- amorphous Ge31Te28Se22S19: r2SCAN+rVV10 (remark: a learned potential made the glass) density (d) 4.342 g cm⁻³, modulus of elasticity 18.1 GPa, average atomic coordination 2.62, average nearest-neighbor bond length 2.442 angstrom, formation energy per atom -0.122 eV/atom
- a-Ge28Sb24Te20Se28: r2SCAN+rVV10 (remark: a learned potential made the glass) density (d) 5.290 g cm⁻³, modulus of elasticity 26.3 GPa, average atomic coordination 2.88, average nearest-neighbor bond length 2.643 angstrom, formation energy per atom -0.0444 eV/atom
- amorphous Ge27Si23Te50 oxide: r2SCAN+rVV10 (remark: a learned potential made the glass) density (d) 4.569 g cm⁻³, modulus of elasticity 50.8 GPa, mean cation coordination number 4.09, average nearest-neighbor bond length 1.826 angstrom, formation energy per atom -1.67 eV/atom
- amorphous In53Ge28Ga19 oxide: r2SCAN+rVV10 (remark: a learned potential made the glass) density (d) 5.883 g cm⁻³, modulus of elasticity 99.0 GPa, mean cation coordination number 5.14, average nearest-neighbor bond length 2.027 angstrom, formation energy per atom -1.81 eV/atom
- a-Sb60Te40: r2SCAN+rVV10 (remark: a learned potential made the glass) density (d) 6.004 g cm⁻³, modulus of elasticity 24.0 GPa, average atomic coordination 2.79, formation energy per atom 0.0497 eV/atom
- amorphous 82.4SnO2-10.6In2O3-3.5Al2O3-3.5Ga2O3 (mol%): r2SCAN+rVV10 (remark: a learned potential made the glass) density (d) 6.418 g cm⁻³, modulus of elasticity 120 GPa, mean cation coordination number 5.70, average nearest-neighbor bond length 2.063 angstrom, formation energy per atom -1.84 eV/atom
- a-Si5Te85Se10: r2SCAN+rVV10 (remark: a learned potential made the glass) density (d) 5.450 g cm⁻³, modulus of elasticity 19.5 GPa, average atomic coordination 2.27, average nearest-neighbor bond length 2.745 angstrom, formation energy per atom 0.0698 eV/atom
- amorphous 49.3La2O3-26.9MgO-16.4HfO2-7.5ZrO2 (mol%): r2SCAN+rVV10 (remark: a learned potential made the glass) density (d) 6.296 g cm⁻³, modulus of elasticity 95.7 GPa, mean cation coordination number 6.27, average nearest-neighbor bond length 2.356 angstrom, formation energy per atom -3.57 eV/atom